Q: What does r2SCAN give for As3In2Y (I4/mmm, #139)?
A: The formation enthalpy is -0.6 eV atom⁻¹.

Task: estimate the r2SCAN result for PbRhSc3SiY3 (P-6, #174) (-3.6% biaxial strain in the (0001) plane, other dimensions held).
Answer: mean nearest-neighbour (NN) spacing 2.867 angstrom, shortest Sc–neighbor distance in the first coordination shell 2.745 angstrom and first-shell Sc bond distance (max.) 3.495 angstrom

Q: What does rev-vdW-DF2 give for Nb3S7TeW (Pm, #6) (at 4.5 GPa)?
A: The volume is 19 Å³/atom.

Task: estimate the optB88-vdW result for C6H9BrN2Se2 (C2/c, #15).
Answer: calculated lowest direct bandgap 2.265 eV

Q: What does PBEsol give for La2LuO9Y3 (P3m1, #156) (-0.8% biaxial strain in the (10-10) plane)?
A: The E_strained − E_unstrained is 0.649 meV per atom and the mean biaxial stress (tension positive) is -0.820 GPa.

Q: What does PET-MAD-S 1.6+D3(BJ) (machine-learned potential) give for Ba3Bi4Sc2 (C2/m, #12) (remark: without LO-TO splitting)?
A: The highest Γ-point phonon frequency is 261 cm-1.

Task: estimate the BLYP result for C2FeMgO6 (R-3, #148).
Answer: largest atomic spin magnetic moment 3.610 μB

Task: estimate the r²SCAN+SOC result for Al5Rh2Ti (Cm, #8).
Answer: density of states N(E) averaged over approximately EF ± 0.2 eV 0.477 states/eV per atom

Q: What does WC give for RbIBr6 (P-1) (remark: doubtful: it includes the strain energy of another functional's geometry)?
A: The formation enthalpy is -0.7 eV atom⁻¹.

Q: What does rSCAN give for ordered Zr0.5Ti0.5O2 (Pmmm, #47) (+2.4% uniaxial strain along [010], other dimensions held)?
A: The me* is 0.96 m0.

Task: estimate the HSE12s result for BiCs2I6In (R-3, #148).
Answer: calculated lowest direct bandgap 1.226 eV

Q: What does SevenNet-l3i5 (machine-learned potential) give for C5Cr6 (C2/m, #12)?
A: The volume is 9 Å³/atom.

Q: What does PBEsol give for Pb4SO3 (P-43m)?
A: The density of states N(E) averaged over approximately EF ± 0.2 eV is 0.214 states/eV per atom.

Q: What does PBEsol give for Ni2Pt7 (Fmmm, #69)?
A: The density of states N(E) averaged over approximately EF ± 0.2 eV is 1.584 states/eV per atom, the spin polarization around the Fermi energy is -38.07 %, the shear modulus (VRH average) is 90.98 GPa, the Hill Young's modulus EH is 245.4 GPa, the largest atomic spin magnetic moment is 0.765 μB and the Poisson's ratio (Voigt–Reuss–Hill average) is 0.349.

Q: What does PBEsol give for CuHfSn (P6_3mc, #186)?
A: The volume is 18 Å³/atom.

Task: estimate the MS-PBEl result for Ag3Ir2Sc3 (P-62m, #189).
Answer: volume 18 Å³/atom

Task: estimate the MACE-MPA-0 (machine-learned potential) result for Ag7Cu2 (P-31m, #162).
Answer: volume 17 Å³/atom

Q: What does PBEsol give for CaCoO6Ru (P-31m, #162)?
A: The volume is 12 Å³/atom.

Task: estimate the PBEsol result for CoNiZr (Cmcm, #63).
Answer: θD from elastic constants 364.7 K

Q: What does TASK give for CBrN (Pmmn) (remark: doubtful)?
A: The orientationally averaged effective hole mass (harmonic average) is 2.296 m0.

Q: What does PET-OMAD-S (machine-learned potential) give for Na2AuGaF6 (C2/m) (-0.5% biaxial strain in the (100) plane)?
A: The volume is 14 Å³/atom.

Q: What does LDA give for Cr3Cu2S8Ta (R-3m, #166) (spins 120° order)?
A: The density of states N(E) averaged over approximately EF ± 0.4 eV is 0.375 states/eV per atom, the largest atomic spin magnetic moment is 2.316 μB and the E − E(FM start) is 8.452 meV per Cr atom.

Task: estimate the HSE06 result for AsCZr6 (R-3, #148).
Answer: bulk modulus K 115 GPa

Task: estimate the optB88-vdW result for W3Pt (Pm-3n) (on the lattice of Nb3Pt).
Answer: density of states N(E) averaged over approximately EF ± 0.2 eV 1.041 states/eV per atom